Computed values

CaCoRuAs2 [No. 119] was studied in r2SCAN meta-GGA, where its interband ε2 (0.5 eV) equals 21, its interband ε2 (0.75 eV) equals 27, its interband ε2 (1 eV) equals 27, its interband ε2 (1.25 eV) equals 21, its interband ε2 (1.5 eV) equals 21 and its interband ε2 (2 eV) equals 18. LuAg6O8Cl [Fm-3m] was studied in r2SCAN meta-GGA, where its interband ε2 (0.5 eV) equals 11, its interband ε2 (0.75 eV) equals 6.6, its interband ε2 (1 eV) equals 4.4, its interband ε2 (1.25 eV) equals 2.6, its interband ε2 (1.5 eV) equals 2.9 and its interband ε2 (2 eV) equals 6.1. CaSc4In5 [No. 123] was studied in r2SCAN meta-GGA, where its interband ε2 (3 eV) equals 12 and its interband ε2 (5 eV) equals 9.7. Sr3Cu4As4 [P-3m1] was studied in r2SCAN meta-GGA, where its interband ε2 (3 eV) equals 9.5 and its interband ε2 (5 eV) equals 7.0. LuPt2Si [No. 62] was studied in r2SCAN meta-GGA, where its interband ε2 (0.5 eV) equals 26, its interband ε2 (0.75 eV) equals 26, its interband ε2 (1 eV) equals 19, its interband ε2 (1.25 eV) equals 22, its interband ε2 (1.5 eV) equals 20 and its interband ε2 (2 eV) equals 20. Within r2SCAN+rVV10, Y5AsSe5 [No. 12] is found to have an interband ε2 (3 eV) of 2.5 and an interband ε2 (5 eV) of 7.7. Within r2SCAN meta-GGA, V6FeIn [No. 200] is found to have an interband ε2 (3 eV) of 18 and an interband ε2 (5 eV) of 7.7. Within r2SCAN meta-GGA, Ca6PdIn5 [Immm] is found to have an interband ε2 (3 eV) of 7.8 and an interband ε2 (5 eV) of 4.6. Sr2ScS3 [No. 164] was studied in r2SCAN meta-GGA, where its interband ε2 (3 eV) equals 0.54 and its interband ε2 (5 eV) equals 5.4. Within r2SCAN meta-GGA, BaMnAgAs2 [No. 119] is found to have an interband ε2 (0.5 eV) of 15, an interband ε2 (0.75 eV) of 16, an interband ε2 (1 eV) of 11, an interband ε2 (1.25 eV) of 6.2, an interband ε2 (1.5 eV) of 5.1 and an interband ε2 (2 eV) of 5.5. Within r2SCAN meta-GGA, NbFeRhPt [Pmmm] is found to have an interband ε2 (0.5 eV) of 19, an interband ε2 (0.75 eV) of 21, an interband ε2 (1 eV) of 20, an interband ε2 (1.25 eV) of 27, an interband ε2 (1.5 eV) of 36 and an interband ε2 (2 eV) of 48. HfCo4Al8 [No. 139] was studied in r2SCAN meta-GGA, where its interband ε2 (3 eV) equals 13 and its interband ε2 (5 eV) equals 15. Within r2SCAN meta-GGA, CaMg7 [P-6m2] is found to have an interband ε2 (3 eV) of 3.0 and an interband ε2 (5 eV) of 1.2. Within r2SCAN meta-GGA, NbPd6Cu [No. 123] is found to have an interband ε2 (3 eV) of 20 and an interband ε2 (5 eV) of 5.6. Within r2SCAN meta-GGA, ScZrZn17 [No. 160] is found to have an interband ε2 (0.5 eV) of 68, an interband ε2 (0.75 eV) of 62, an interband ε2 (1 eV) of 40, an interband ε2 (1.25 eV) of 29, an interband ε2 (1.5 eV) of 27 and an interband ε2 (2 eV) of 29. RhAg2Ga8 [No. 12] was studied in r2SCAN meta-GGA, where its interband ε2 (0.5 eV) equals 71, its interband ε2 (0.75 eV) equals 52, its interband ε2 (1 eV) equals 49, its interband ε2 (1.25 eV) equals 45, its interband ε2 (1.5 eV) equals 38 and its interband ε2 (2 eV) equals 39. Y2Pd2Sn [No. 65] was studied in r2SCAN meta-GGA, where its interband ε2 (0.5 eV) equals 45, its interband ε2 (0.75 eV) equals 31, its interband ε2 (1 eV) equals 24, its interband ε2 (1.25 eV) equals 19, its interband ε2 (1.5 eV) equals 19 and its interband ε2 (2 eV) equals 15. Within r2SCAN meta-GGA, La6Mg23Sb [Fm-3m] is found to have an interband ε2 (0.5 eV) of 87, an interband ε2 (0.75 eV) of 73, an interband ε2 (1 eV) of 47, an interband ε2 (1.25 eV) of 35, an interband ε2 (1.5 eV) of 30 and an interband ε2 (2 eV) of 19. Within r2SCAN meta-GGA, Y5NiGa2 [No. 55] is found to have an interband ε2 (0.5 eV) of 62, an interband ε2 (0.75 eV) of 41, an interband ε2 (1 eV) of 35, an interband ε2 (1.25 eV) of 28, an interband ε2 (1.5 eV) of 21 and an interband ε2 (2 eV) of 15. Within r2SCAN meta-GGA, La2PdSi2 [No. 12] is found to have an interband ε2 (3 eV) of 11 and an interband ε2 (5 eV) of 8.5. Within r2SCAN meta-GGA, Sc3Mg3Pt2Au [No. 189] is found to have an interband ε2 (3 eV) of 8.4 and an interband ε2 (5 eV) of 5.1. Ca3LaPt2 [No. 26] was studied in r2SCAN meta-GGA, where its interband ε2 (0.5 eV) equals 72, its interband ε2 (0.75 eV) equals 44, its interband ε2 (1 eV) equals 34, its interband ε2 (1.25 eV) equals 25, its interband ε2 (1.5 eV) equals 21 and its interband ε2 (2 eV) equals 12. Within r2SCAN meta-GGA, MgZr2Cu6 [No. 191] is found to have an interband ε2 (0.5 eV) of 100, an interband ε2 (0.75 eV) of 63, an interband ε2 (1 eV) of 49, an interband ε2 (1.25 eV) of 38, an interband ε2 (1.5 eV) of 25 and an interband ε2 (2 eV) of 14. Within r2SCAN meta-GGA, Sc2NiAs2 [P63/mmc] is found to have an interband ε2 (0.5 eV) of 8.8, an interband ε2 (0.75 eV) of 27, an interband ε2 (1 eV) of 30, an interband ε2 (1.25 eV) of 20, an interband ε2 (1.5 eV) of 15 and an interband ε2 (2 eV) of 12.